Computed values

We ran r2SCAN+rVV10 on K<sub>2</sub>Sb<sub>2</sub>B<sub>2</sub>O<sub>7</sub> (P-3m1, No. 164) and found that its formation energy is -2.09 eV/atom.
We ran DFT-PBEsol on BeGeF4 (Pmn21) and found that its formation energy is -2.63 eV/atom.
We ran r2SCAN+rVV10 on MgGe<sub>2</sub>As<sub>2</sub>S<sub>2</sub> (R-3m, No. 166) and found that its formation energy is -0.61 eV/atom.
We ran DFT (r2SCAN) on Ir4CuB2 (C2/m) and found that its formation energy is -0.12 eV/atom.
When SrLaCd<sub>2</sub>Ge<sub>2</sub> (P-3m1, No. 164) is calculated with DFT (r2SCAN), the formation energy is -0.60 eV/atom.
When LiTi<sub>2</sub>Si<sub>2</sub> (P4/mbm, No. 127) is calculated with DFT (r2SCAN), the formation energy is -0.49 eV/atom.
We ran DFT-PBEsol on Zr7N (R-3) and found that its formation energy is -0.45 eV/atom.
We ran r2SCAN+rVV10 on TaO2(ClO2) (P321) and found that its formation energy is -1.59 eV/atom.
We ran DFT (r2SCAN) on MoTeO<sub>6</sub> (Pc, No. 7) and found that its formation energy is -1.49 eV/atom.
When Na<sub>5</sub>Ir<sub>2</sub>(HF<sub>2</sub>)F<sub>10</sub> (C2, No. 5) (nonmagnetic calculation) is calculated with DFT (r2SCAN), the formation energy is -2.28 eV/atom.
When PbGe5Te6 (P3m1) is calculated with r2SCAN+rVV10, the formation energy is -0.09 eV/atom.
When TlPd<sub>2</sub>S<sub>3</sub> (R-3m, No. 166) is calculated with DFT (r2SCAN), the formation energy is -0.45 eV/atom.
When ErScO<sub>3</sub> (R3c, No. 161) (nonmagnetic calculation) is calculated with DFT (r2SCAN), the formation energy is -3.88 eV/atom.
When Ca<sub>2</sub>Hg (Pnma, No. 62) is calculated with r2SCAN+rVV10, the formation energy is -0.45 eV/atom. In the lab, Ca2Hg (Pnma) shows a formation enthalpy of -120 kJ/mol (298 K, Knudsen effusion mass spectrometry).
When TlCl (I41/amd) is calculated with r2SCAN+rVV10, the formation energy is -1.19 eV/atom. Experiment gives TlCl (Pm-3m) a formation enthalpy of -204.1 kJ/mol (298 K).
We ran DFT (LDA) on Ag2PdCl6 (R-3) and found that its formation energy is -0.61 eV/atom.
When CaNi<sub>2</sub>Al<sub>3</sub> (P6/mmm, No. 191) is calculated with r2SCAN+rVV10, the formation energy is -0.47 eV/atom.
When RbSnF<sub>3</sub> (Pmmn, No. 59) is calculated with r2SCAN+rVV10, the formation energy is -2.73 eV/atom.
When NaCrTe<sub>2</sub> (P-3m1, No. 164) is calculated with r2SCAN+rVV10, the formation energy is -0.75 eV/atom.
When YScRh<sub>5</sub>P<sub>2</sub> (P4/mmm, No. 123) is calculated with DFT (r2SCAN), the formation energy is -1.10 eV/atom.
When In<sub>6</sub>Te<sub>2</sub>Se<sub>7</sub> (P31m, No. 157) is calculated with DFT-PBE, the formation energy is -0.46 eV/atom.
We ran DFT-PBEsol on KSc<sub>3</sub>Bi<sub>2</sub>Te<sub>2</sub> (R-3m, No. 166) and found that its formation energy is -0.99 eV/atom.
We ran DFT (r2SCAN) on ZrCoP (Pnma, No. 62) and found that its formation energy is -1.14 eV/atom.
When Mg<sub>3</sub>Ir<sub>5</sub>B<sub>2</sub> (P4/mbm, No. 127) is calculated with DFT (r2SCAN), the formation energy is -0.48 eV/atom.
When BaGa<sub>2</sub>Ge<sub>2</sub> (I4/mmm, No. 139) is calculated with DFT-PBE, the formation energy is -0.39 eV/atom.
We ran DFT-PBEsol on KZn4SnAs2 (P4/mmm, no. 123) and found that its formation energy is -0.18 eV/atom.
When Pt<sub>2</sub>ZnAl<sub>2</sub>Si (P-4m2, No. 115) is calculated with DFT-PBE, the formation energy is -0.68 eV/atom.
When BaAuSi (P63/mmc) is calculated with DFT (r2SCAN), the formation energy is -0.66 eV/atom.
We ran DFT (r2SCAN) on Sr<sub>5</sub>Ge<sub>3</sub> (I4/mcm, No. 140) and found that its formation energy is -0.66 eV/atom.
When YSbTe (P4/nmm, No. 129) is calculated with DFT (r2SCAN), the formation energy is -1.29 eV/atom.
We ran DFT (r2SCAN) on SmZn (Pm-3m) and found that its formation energy is -0.36 eV/atom.
We ran DFT-PBEsol on CaPdSi<sub>3</sub> (I4mm, No. 107) and found that its formation energy is -0.60 eV/atom.